Computed values

Crystal & Symmetry & System & Method & Remark & Result \\
\hline
trigonal Ca$_2$MgNi$_3$H$_9$ & P$\bar{3}$m1 & - & LDA & doubtful: it includes the strain energy of another functional's geometry & ΔE$_{mix}$ vs. R$\bar{3}$m CaNiH$_3$ and R$\bar{3}$m MgNiH$_3$ -0.680 meV per atom \\
PdNiGe2 & Pmn21 & (100) surface, 8.8 Å film & PBE & - & mean density of states in a window of roughly ±0.2 eV centred on E$_F$ 0.487 states/eV per atom \\